Within DFT (r2SCAN), the Sc-Ga compound ScGa (space group Cmmm, no. 65) is found to have a log moment slope with log volume of 0.56 and a hydrostatic bulk modulus of 83.7 GPa.

C14 Laves phase TaCo₂ was studied in DFT (r2SCAN), where its log moment slope with log volume equals 2.63 and its hydrostatic bulk modulus equals 203 GPa.

Within DFT (r2SCAN), the Ti-Co-Pd compound TiCo₂Pd (space group P4/mmm, no. 123) is found to have a log moment slope with log volume of 1.43 and a hydrostatic bulk modulus of 175 GPa.

Sc3Al (space group P63/mmc) was studied in DFT (r2SCAN), where its log moment slope with log volume equals 0.96 and its hydrostatic bulk modulus equals 67.5 GPa.

Within DFT (r2SCAN), AgRhTeO₆ (space group P3̄1c, no. 163) is found to have a log moment slope with log volume of 7.66 and a hydrostatic bulk modulus of 74.8 GPa.

Within DFT (r2SCAN), the Cr-Ni-Rh compound Cr₃NiRh₄ (space group I4/mmm, no. 139) is found to have a log moment slope with log volume of 1.99 and a hydrostatic bulk modulus of 194 GPa.

Within DFT (r2SCAN), the Hf-Ti-Cu compound HfTiCu₃ (space group P4/nmm, no. 129) is found to have a log moment slope with log volume of 0.39 and a hydrostatic bulk modulus of 146 GPa.

the Ca-La-Ni compound Ca₃LaNi₂ (space group C2/m, no. 12) was studied in r2SCAN+rVV10, where its log moment slope with log volume equals 0.02 and its hydrostatic bulk modulus equals 27.6 GPa.

Within DFT (r2SCAN), iron aluminum boride (FeAlB) (space group Pmma, no. 51) is found to have a log moment slope with log volume of 3.50 and a hydrostatic bulk modulus of 183 GPa.

Within DFT (r2SCAN), lanthanum cobalt copper germanide (LaCoCuGe₂) (space group I4̄m2, no. 119) is found to have a log moment slope with log volume of 0.59 and a hydrostatic bulk modulus of 103 GPa.

Within DFT (r2SCAN), iron cobalt indium nitride (Fe₂CoInN) (space group P4/mmm, no. 123) is found to have a log moment slope with log volume of 0.94 and a hydrostatic bulk modulus of 180 GPa.

TiFeIr4Zn2 (space group P4/mmm) was studied in DFT (r2SCAN), where its log moment slope with log volume equals 0.44 and its hydrostatic bulk modulus equals 249 GPa.

Within DFT (r2SCAN), the Fe-Ni compound FeNi₃ (space group C2/m, no. 12) is found to have a log moment slope with log volume of 0.57 and a hydrostatic bulk modulus of 204 GPa.

MnTa2S5 (space group Cmcm) was studied in r2SCAN+rVV10, where its log moment slope with log volume equals 0.60 and its hydrostatic bulk modulus equals 28.2 GPa.

the Y-Fe-Ir compound Y₂FeIr₂ (space group Immm, no. 71) was studied in DFT (r2SCAN), where its log moment slope with log volume equals 0.51 and its hydrostatic bulk modulus equals 133 GPa.

Within DFT (r2SCAN), the Sc-Ru-In compound Sc₅RuIn₄ (space group P4/mmm, no. 123) is found to have a log moment slope with log volume of 1.29 and a hydrostatic bulk modulus of 77.5 GPa.